Computed values

## chalcopyrite CuAlS2 (I-42d)
DD-r2SCANH with spin-orbit coupling results
theoretical band gap: 3.47 eV
experimental value: band gap 3.5 eV (chalcopyrite, 298 K)

## Mg2SnSiAs4 (#82)
HSE06 results
theoretical band gap: 1.84 eV

## CuMg2InS4 (#31)
HSEsol results
theoretical band gap: 2.48 eV

## KCuTiSe3 (Cmcm)
HSE06 results
theoretical band gap: 0.21 eV

## orthorhombic YF3
DD-RSH-CAM with spin-orbit coupling results
theoretical band gap: 13.53 eV

## CaMg2F6 (#136)
r2SCAN results
theoretical band gap: 7.78 eV

## MgZrN2 (I41/amd)
HSE06 results
theoretical band gap: 1.58 eV

## ScGaTe3 (Cmc21)
HSE06+D3 results
theoretical band gap: 0.81 eV